crystal	case	method	remark	result
non-crystalline SiO2 carrying 4.1 Si-CH3 moieties per nm²	etch step (*O)2Si(CH3)2 + HF(g) + H2O(g) → (*O)2SiF(CH3) + CH4(g) + H2O(g) (HF replacing CH3, with H2O as the proton's relay), site: Si, initial bonds: O 1.64 Å, O 1.65 Å, C 1.84 Å, C 1.85 Å, bond broken: 1.85 Å, cell area: 1.45 nm²	r²SCAN+rVV10	one patch of a glass that a learned potential made; one site of one small amorphous model	zero-point energy term ΔZPE in the reaction barrier from the adsorbed state -0.04 eV; ΔZPE for co-adsorption of both molecules prior to reaction 0.16 eV
H-Ge(111) surface with each top Ge atom singly terminated	etch step (*Ge)GeHF2 + HCl(g) → *GeH + GeHClF2(g) (HCl breaking the last Ge-Ge back bond), lateral cell size: 1.25 nm²	r²SCAN+rVV10	-	zero-point energy term ΔZPE in the reaction barrier from the adsorbed state -0.08 eV; change in zero-point energy from the separated reactants to the transition state -0.04 eV; zero-point vibrational energy (ZPVE) correction to the pre-reaction adsorption energy 0.04 eV; ZPE correction to the reaction energy (separated reactants → separated products) 0.04 eV
otherwise uncovered Si0.5Ge0.5(001)-2×1, commensurate with the silicon lattice at −2.0% strain	reaction SH* → S* + H* (decomposition of an adsorbed fragment; the group's H moves to a surface Si atom that is two bonds from its site) at the two atoms of one dimer (Si-SH and Si-H), 2.36 nm² simulation cell	r²SCAN+rVV10	one random arrangement of the alloy; the reference surface relaxed to a lower form	zero-point correction to the activation barrier -0.08 eV; zero-point vibrational energy (ZPVE) correction to the reaction energy -0.01 eV
β-Si3N4(0001) with a NH2 coverage of 6.0 nm⁻² and a NH coverage of 6.0 nm⁻²	etch step (*N)2(*NH)SiF + HF(g) + HF(g) → (*N)(*NH)SiF2 + *NH + HF(g) (HF breaking the Si-N back bond (to *N), with a second HF as the proton's relay), in-plane supercell area: 1.50 nm2	r²SCAN+rVV10	the saddle covers only part of the step	difference in zero-point energy between the transition state and the adsorbed state (TS minus adsorbed) 0.00 eV; zero-point vibrational energy correction to the TS energy, with separated reactants as the zero of energy 0.17 eV